First-principles data

HISS run on interstitial O near the interface of HfO2 on Si(001), 0.7 Å into the Si from interface 1, the upper (001) face of Si against HfO2, bonded to 2 Si at charge 0, bonded to 1 Hf + 2 Si at charge -2, Fermi level at the VBM of Si, against O2 molecules (remark: one site in one model; not checked against measurements) finished: E_form(q = 0) = -4.33 eV, E_form(q = -2) = -0.76 eV
DD-PBE0 run on interstitial O in amorphous In-Ga-Zn oxide (In:Ga:Zn = 1:1:2), at a site where it rests at charge 0 as a peroxide ion, with O bonded to Ga at 1.93 Å, Zn at 2.04 Å, and O bonded to Ga at 1.89 Å, Zn at 1.97 Å, Fermi level at the conduction band minimum, against ½O2 (remark: a learned potential made the glass; not checked against measurements, and a related check on crystals missed; one site in one model; includes a lasting rearrangement of the glass) finished: E_form, charge state 0 = 1.03 eV
r2SCAN run on O interstitial near the interfaces of Hf₀.₅Zr₀.₅O₂ on SiO₂ on Si(001), 0.3 Å into the amorphous Hf0.5Zr0.5O2 from interface 2, the first interface of SiO2 with Hf0.5Zr0.5O2, bonded to 1 Hf + 1 O + 1 Zr at charge 0, bonded to 1 Si + 1 Zr at charge -2, Fermi level at the VBM of Si, against O2 molecules (remark: one site in one model; the defect moves or rebonds away from this site; not checked against measurements) finished: E_form(q = -2) = -1.44 eV
HISS run on N on O's site near the interface of amorphous Al2O3 on amorphous InGaZn4O7, 2.2 Å into the amorphous InGaZn4O7 from interface 1, at a site bonded to 4 Zn, Fermi level at the VBM of amorphous InGaZn4O7, against N2 molecules and O2 molecules (remark: one site in one model; includes a wider rearrangement of the stack; not checked against measurements) finished: E_form(q = +5) = -4.22 eV, E_form(q = +4) = -2.76 eV